Computed values

Within vdW-DF-cx, HfZr2TiN4 (C2/m, no. 12) is found to have a density of states within about 0.2 eV of the Fermi level of 0.370 states/eV per atom.
Within PBE, CaTiO2Te (P3m1, no. 156) is found to have a density of states within about 0.2 eV of the Fermi level of 0.244 states/eV per atom, a shear modulus (Hill average) of 29.55 GPa, a Young's modulus (Hill average) of 79.37 GPa, an elastic constant C11 of 115.0 GPa, an elastic constant C12 of 76.42 GPa and an elastic constant C13 of 61.28 GPa.
Within PW91, SrLuAl4Ge4 (P2/m, no. 10) is found to have a density of states within about 0.2 eV of the Fermi level of 0.210 states/eV per atom.
Within PBE, W5Ir (Cmmm, no. 65) (P = 7.5 GPa) is found to have a density of states within about 0.2 eV of the Fermi level of 0.838 states/eV per atom.
Within PW91, LaCu2 (P6/mmm, no. 191) is found to have a density of states within about 0.2 eV of the Fermi level of 0.658 states/eV per atom and a mean Fermi velocity of 5.152 10⁵ m/s.
Within PBEsol, PdCdSi (Fmmm, no. 69) (P = 1.5 GPa) is found to have a density of states within about 0.2 eV of the Fermi level of 0.331 states/eV per atom.
Ag3Sb (Pmm2) (+1.6% uniaxial strain along [100]) was studied in r2SCAN, where its density of states within about 0.2 eV of the Fermi level equals 0.275 states/eV per atom, its mean Fermi velocity equals 9.166 10⁵ m/s, its energy relative to the unstrained cell equals 0.782 meV/atom and its uniaxial stress, positive in tension equals 0.675 GPa.
Nb6PtAl (Pm-3, no. 200) (using the Mo6PtAl cell parameters) was studied in PBE (remark: doubtful), where its density of states within about 0.2 eV of the Fermi level equals 1.389 states/eV per atom.
CuAl3 (P4/mmm, no. 123) was studied in PBE, where its density of states within about 0.2 eV of the Fermi level equals 0.298 states/eV per atom, its mean Fermi velocity equals 11.11 10⁵ m/s, its Drude plasma energy (mean over directions) equals 9.400 eV, its Drude plasma energy (in the basal plane) equals 9.932 eV, its Drude plasma energy (along c) equals 8.233 eV and its resistivity times mean free path, ρλ (mean over directions) equals 7.358 10⁻¹⁶ Ω m².
Within rev-vdW-DF2, HfTiNb2Si4 (Pm, no. 6) is found to have a density of states within about 0.2 eV of the Fermi level of 0.490 states/eV per atom.
Within LDA, MoCoSi (P-62m) is found to have a density of states within about 0.2 eV of the Fermi level of 1.136 states/eV per atom.
Mo3Ir3Ge2Si (P-6, no. 174) was studied in PBEsol, where its density of states within about 0.2 eV of the Fermi level equals 0.929 states/eV per atom.
Cs2LiAsI6 (P4/mmm, no. 123) ((001) in-plane biaxial strain of +3%) was studied in PBEsol, where its density of states within about 0.2 eV of the Fermi level equals 0.406 states/eV per atom, its energy relative to the unstrained cell equals 8.041 meV/atom and its mean in-plane stress, positive in tension equals 1.058 GPa.
ordered Si2.5Ge0.5C2 (Cm, no. 8) ((001) in-plane biaxial strain of +2.4%) was studied in PBEsol, where its density of states within about 0.2 eV of the Fermi level equals 0.092 states/eV per atom and its mean in-plane stress, positive in tension equals 7.670 GPa.
Within PBE, ordered In0.5Ga0.5As (P4/mmm, no. 123) is found to have a density of states within about 0.2 eV of the Fermi level of 0.398 states/eV per atom and a mean Fermi velocity of 8.488 10⁵ m/s.
gray tin (Sn) was studied in LDA (remark: doubtful), where its density of states within about 0.2 eV of the Fermi level equals 0.051 states/eV per atom.
Zr4NbN5 (I4/mmm, no. 139) was studied in PBEsol, where its density of states within about 0.2 eV of the Fermi level equals 0.347 states/eV per atom.
Within PBE, Zr2TiC3 (I4/mmm, no. 139) is found to have a density of states within about 0.2 eV of the Fermi level of 0.142 states/eV per atom, a Drude plasma energy (mean over directions) of 2.734 eV, a Drude plasma energy (in the basal plane) of 2.658 eV, a Drude plasma energy (along c) of 2.879 eV, a resistivity times mean free path, ρλ (mean over directions) of 37.19 10⁻¹⁶ Ω m² and a resistivity times mean free path, ρλ (in the basal plane) of 38.41 10⁻¹⁶ Ω m².
Within PBEsol, L12 TiCo3 (Pm-3m, no. 221) (remark: doubtful) is found to have a density of states within about 0.2 eV of the Fermi level of 1.284 states/eV per atom and a spin polarisation near the Fermi level of -47.67 %.
PdNi3Si4 (Pm) (+1.2% uniaxial strain along [001]) was studied in r2SCAN, where its density of states within about 0.2 eV of the Fermi level equals 0.296 states/eV per atom, its energy relative to the unstrained cell equals 0.711 meV/atom and its uniaxial stress, positive in tension equals 1.835 GPa.
Within PW91+SOC, NbAg (Cmmm, no. 65) (using the MoAg cell parameters) is found to have a density of states within about 0.2 eV of the Fermi level of 0.848 states/eV per atom and a mean Fermi velocity of 5.545 10⁵ m/s.
Within PBE, PdNi3In2 (P-6m2) (-1.5% biaxial strain in the (0001) plane) is found to have a density of states within about 0.2 eV of the Fermi level of 0.815 states/eV per atom.
V2W3 (C2/m) (+3.6% uniaxial strain along [001], other dimensions held) was studied in PBE, where its density of states within about 0.2 eV of the Fermi level equals 0.629 states/eV per atom.
ReCu (P4/mmm) (on the lattice of TaCu) was studied in PBE, where its density of states within about 0.2 eV of the Fermi level equals 0.819 states/eV per atom and its mean Fermi velocity equals 4.423 10⁵ m/s.
TaSi3C2Ge2 (P3m1, no. 156) was studied in PBEsol, where its density of states within about 0.2 eV of the Fermi level equals 0.241 states/eV per atom.
Within PBEsol, Mn2SeTe (P-6m2) (on the lattice of Mn2STe) (remark: doubtful) is found to have a density of states within about 0.2 eV of the Fermi level of 0.212 states/eV per atom.
Within r²SCAN+rVV10, CaMn2PAs (P3m1, no. 156) (P = 2 GPa) is found to have a density of states within about 0.2 eV of the Fermi level of 0.064 states/eV per atom and a largest spin moment on one atom of 4.015 μB.
Within PBE+D3(BJ), ReMoSSe3 (P3m1, no. 156) is found to have a density of states within about 0.2 eV of the Fermi level of 0.578 states/eV per atom and a largest spin moment on one atom of 0.015 μB.
Ca3In (Fm-3m, no. 225) ((111) in-plane biaxial strain of +0.75%) was studied in PBEsol, where its density of states within about 0.2 eV of the Fermi level equals 0.688 states/eV per atom, its mean Fermi velocity equals 4.153 10⁵ m/s, its energy relative to the unstrained cell equals 0.778 meV/atom and its mean in-plane stress, positive in tension equals 0.504 GPa.
Within WC, SrFe2GeO6 (P4/mmm, no. 123) (P = 2 GPa) is found to have a density of states within about 0.2 eV of the Fermi level of 0.227 states/eV per atom, a spin polarisation near the Fermi level of -30.60 % and a largest spin moment on one atom of 2.380 μB.
Within r2SCAN, NaLaPb2O6 (P4/mmm, no. 123) (remark: doubtful) is found to have a density of states within about 0.2 eV of the Fermi level of 0.035 states/eV per atom.
rock-salt HfC was studied in WC, where its density of states within about 0.2 eV of the Fermi level equals 0.142 states/eV per atom.